Calculated properties

r²SCAN+rVV10 predicts that the Sn_{Au} defect in hexagonal NbAu2 in P6/mmm (on 1 of 18 sublattice sites) (remark: doubtful) has a substitution energy of 1.0 eV. HISS gives a (11-20) slab of hexagonal ScAuIn in P-6m2 (7.0 Å slab) a theoretical band gap of 0.0 eV. HISS predicts that the Hf_{Nb} defect in tetragonal NbPd2Al3 in P4/mmm (on 1 of 4 sublattice sites) has a density of states within about 0.4 eV of the Fermi level of 0.279 states/eV per atom. HSE06 predicts that a (11-20) slab of trigonal GaB3N3P in P3m1 (5.8 Å slab) has an ionization potential of 5.3 eV. r2SCAN gives monoclinic Rb2CaSn2Se4 in C2/m a volume of 32 Å³/atom. PBEsol gives Hf substituting for Zr (next to 4 Au, 4 In and 4 Zr) in Zr3Au2In in P4/mmm (1 in 12) a density of states within about 0.4 eV of the Fermi level of 0.877 states/eV per atom. MACE-MPA-0 (machine-learned potential) predicts that the Si_{Al} defect in tetragonal MgInAlSe4 in I-4 (on 1 of 8 sublattice sites) has a substitution energy of 1.4 eV. BEEF-vdW predicts that Ba3SrIr4 in Pm has a formation energy of -0.3 eV/atom. PBEsol gives a sheet of Sb2SeS2 a hole mass (harmonic mean over directions) of 0.626 m_e and an energy of mixing from Sb2S3 and Sb2Se3 as such sheets of 3.918 meV/atom. LDA predicts that a (10-10) slab of trigonal CaAu2AgZn2 in P-3m1 (7.7 Å slab) (remark: doubtful: it includes the strain energy of another functional's geometry) has a surface energy of 1.7 J/m2. HSE06+D3(BJ) predicts that PdSnSe4 in P2/m (remark: doubtful: it includes the strain energy of another functional's geometry) has a formation energy of -0.4 eV/atom. vdW-DF-cx gives the neutral V_{Se} defect (next to 1 Cd and 3 Hg) in rhombohedral Cd6HgS5Se2 in R3m (42-atom cell, μi = μi(pure element)) (remark: doubtful: it includes the strain energy of another functional's geometry) a formation energy of 1.5 eV.